[optB86b-vdW] trigonal Li2ZnSi3(11-20) slab (P3m1), 6.1 Å thin film: work function Φ = 4.5 eV
[AM05] YCl, 2D form: work function Φ = 4.6 eV
[PBEsol] CdI2-type PtSe2, 2D form, 5-layer: work function Φ = 4.8 eV
[PBE] ScSbSeTe2, neutral antisite Se on the Sb sublattice in a sheet, 35-site supercell (remark: doubtful): work function Φ = 5.7 eV
[PBEsol] ordered Hf0.5Ti0.5Si, (100)-oriented slab, film thickness ~7 Å, plane indexed on the ordered lattice: work function Φ = 3.8 eV
[r²SCAN+rVV10] cubic Rb2SbCl6(111) slab (Fm-3m), 11.7 Å thin film: work function Φ = 5.2 eV
[revPBE] β-LiPb (Pm-3m), (110) surface, 12.4 Å film: work function Φ = 3.6 eV
[BLYP] rhombohedral AuAg3(11-20) slab (R-3m), 4.3 Å thin film: work function Φ = 4.0 eV
[PBE] orthorhombic HfZr2CN2(010) slab (Imm2), 9.1 Å thin film: work function Φ = 2.5 eV
[revTPSS] Al3As2Sb (Imm2), (010) surface, 6.2 Å film: work function Φ = 4.9 eV
[PBE] tetragonal BaAl4(100) slab (I4/mmm), 6.8 Å thin film: work function Φ = 3.6 eV
[PBEsol] beta-ZrSi(010) slab (Cmcm), 9.9 Å thin film: work function Φ = 3.2 eV